compound, symmetry, theory, remark, formation enthalpy [eV per atom], observed
Zr3Ta3Si2Ge, P-62m, r²SCAN, -, -0.63, -
CsLiCdO2, C2/m, PBEsol, -, -1.36, -
Ni5Si2, Cccm, PBEsol, -, -0.52, Ni5Si2 (P321): formation enthalpy = -302 kJ/mol (298 K)
La2PtPd2, Immm, r²SCAN+SOC, doubtful: it includes the strain energy of another functional's geometry, -0.94, -
B4Si4Ge4As3P, P2, PBEsol, -, -0.01, -
In3GaSb4, Pm-3m, PBEsol, -, 0.03, -
Co2IrCu3Al3, Fmm2, PET-OMat-S (machine-learned potential), -, -0.28, -
Ti5WRu6, Immm, r²SCAN, -, -0.66, -
Cu2SiSeTe2, Cmc21, WC, doubtful: it includes the strain energy of another functional's geometry, 0.01, -
CaRuO3, P6322, PBEsol, -, -1.89, -
In6GaSn2, C2/m, r²SCAN, -, 0.07, -
Cs2InBr2Cl3, Fmm2, r²SCAN, -, -1.80, -
ZnAlGaSe4, Imma, MACE-MPA-0+D3(BJ) (machine-learned potential), -, -0.70, -
Cs2GeF2Cl4, I4/mmm, r²SCAN, -, -2.08, -
Os5Ru4As6, R3, r²SCAN, -, 0.20, -
Ti4CO3, Pm-3m, RPA@r²SCAN, -, -2.16, -
TiRhCu, Cmcm, rMS-RPBEl, doubtful: it includes the strain energy of another functional's geometry, -0.46, -
Cs2In2As2O, C2/m, PBEsol, -, -0.77, -
In5PAs4, Imm2, r²SCAN, -, -0.39, -
ζ-V4C3, -, r²SCAN, -, -0.63, -
Bi2SO6, C2/c, MACE-MPA-0 (machine-learned potential), -, -1.57, -
Hf3ZrSn2S4Se8, Cm, r²SCAN+D3(BJ), -, -1.26, -
HfZrAl3, C2, PBEsol, -, -0.48, -
Y8IrZn2, C2/m, vdW-DF3-opt1, doubtful: it includes the strain energy of another functional's geometry, -0.31, -
La4PSe2S, I4/mmm, PBEsol, -, -1.99, -
CsZnAs, C2/m, PBEsol, -, -0.40, -
Nb4Mn4Ni4Al3Ga, P-43m, LDA, -, -0.27, -
FeRu4Co4Ni, P4/m, BLYP, doubtful: it includes the strain energy of another functional's geometry, 0.26, -
Mg5STe2Se2, Cm, PET-MAD-S 1.6 (machine-learned potential), -, -1.33, -
SnGe5Se12, C2, PET-OMat-S+D3(BJ) (machine-learned potential), -, -0.23, -
LaCe2In2, Imm2, PBEsol, -, -0.28, -
La4PSb3, Cmmm, PBEsol, -, -1.30, -